First-principles data

Formula, Space group, Case, Theory, Remark, Result
Cs₄CdZnPb₂, "C2/m, No. 12", "Au incorporated on the Cd sublattice (AuCd), 1 in 4", rev-vdW-DF2, "doubtful: the moment doesn't fit the electron count, so bands are partly filled on this k-mesh", cell spin magnetic moment 0.751 μB; highest spin magnetic moment among all atomic sites 0.125 μB
NbMo₂Si₆, "C222, No. 21", "neutral Si vacancy defect (VSi) (next to 4 Mo, 1 Nb and 5 Si), 36-atom cell", r2SCAN, -, "near-Fermi-level density of states (DOS, window half-width ≈ 0.4 eV) 0.350 states/eV per atom"
BaNi₂Ga₂, "I4/mmm, No. 139", -, r2SCAN, -, volume 19 Å^3/atom
ZrSiGe, Pm, -, r²SCAN+SOC, -, volume 17 Å^3/atom
NaLi₂Ba₃SbBi₂, "Amm2, No. 38", -, HSE06, -, volume 34 Å^3/atom
NaAgF₂, "C2/m, No. 12", "(100) facet, 8.2 Å film", PBEsol, -, surface energy σ 0.2 J/m^2
Fe₂Hf₃Si₄, "C2/m, No. 12", "neutral Fe vacancy defect (VFe), 36-atom cell", PBEsol, -, "near-Fermi-level density of states (DOS, window half-width ≈ 0.4 eV) 0.529 states/eV per atom"
Hf₃AlN, "Cmcm, No. 63", "Se incorporated on the N sublattice (SeN), 1 in 6", r2SCAN, -, "near-Fermi-level density of states (DOS, window half-width ≈ 0.4 eV) 0.442 states/eV per atom"
scandium(III) telluride, "P1̄, No. 2", "neutral Te vacancy defect (VTe) (site 1 of 6), 40-atom cell", r2SCAN, -, "avg. 1NN radial relaxation around the defect (+ outward, − inward) 0.175 Å; maximum atomic displacement in the host lattice 0.255 Å"
Sr₃MgN, "Pm3̄m, No. 221", "O incorporated on the N sublattice (ON), 1 in 8", MS-B86bl, doubtful: it includes the strain energy of another functional's geometry, substitution energy E_sub -4.1 eV
RuPt2Ni2Al5, P4mm, "Sn substituting for Al (site 2 of 5), 20% Sn", LDA, -, "near-Fermi-level density of states (DOS, window half-width ≈ 0.4 eV) 0.410 states/eV per atom"
Ga₂TeSe, "P3m1, No. 156", "neutral Ga vacancy defect (VGa) (site 6 of 6), 36-atom cell, from the pure elements", HSE06+D3(BJ), doubtful: it includes the strain energy of another functional's geometry, energy of formation 2.4 eV
Mg₂AuAg, "Fm3̄m, No. 225", "Ca incorporated on the Mg sublattice (CaMg), 1 in 16", HSE06, doubtful: it includes the strain energy of another functional's geometry, substitution energy E_sub 0.3 eV
IrNiO4, -, "(001) film, about 10 Å thick (on the ordered crystal's own axes)", LDA, -, magnetization M 0.0 μB per atom
CmCl3, P63/m, "(0001) surface, 4.1 Å film", optPBE-vdW, -, valence band maximum below the vacuum level 7.5 eV
Zr₃NbC₄, "Cmmm, No. 65", "B incorporated on the C sublattice (BC) (next to 2 Nb and 4 Zr), 4.17% B", r²SCAN+SOC, -, "near-Fermi-level density of states (DOS, window half-width ≈ 0.4 eV) 0.211 states/eV per atom"
Ta2Ru3Si2, R3m, -, r2SCAN, -, calculated widest band gap in the vicinity of the Fermi level 0.446 eV; calculated electronic gap between occupied and empty levels 0.446 eV
Au₄In₁₀Bi, "P1̄, No. 2", "neutral B at an interstitial site (Bᵢ), 30-atom cell, from the pure elements", PBEsol, -, energy of formation 2.5 eV
wurtzite cadmium oxide, "P6₃mc, No. 186", "(112̄0) facet, 3.6 Å film", HSEsol, -, valence band maximum below the vacuum level 7.0 eV
Au4Cu, I4/mmm, "Pt substituting for Au (next to 8 Au and 4 Cu), 1 in 20", vdW-DF3-opt1, doubtful: it includes the strain energy of another functional's geometry, substitution energy E_sub -0.1 eV
MgCd₃STe₃, "P3m1, No. 156", "Cl incorporated on the S sublattice (ClS), 1 in 4", r2SCAN, -, a-axis lattice constant 4.550 Å; lattice constant c 14.66 Å; mean dopant–neighbour distance over the 4 closest atoms 3.014 Å; relative variation of the volume per atom 3.002 %
ZrNiGe half-Heusler, -, "(110) facet, 8.2 Å film", PBEsol, -, surface energy σ 2.3 J/m^2
RuCo₂PtAl₄, "R3̄m, No. 166", -, MACE-MPA-0 (machine-learned potential), -, minimum optical phonon frequency ω_min at the Γ point (imaginary modes negative) 100.2 cm-1
TaWCr2, Fm-3m, -, AM05, -, "near-Fermi-level density of states (DOS, window half-width ≈ 0.4 eV) 0.597 states/eV per atom"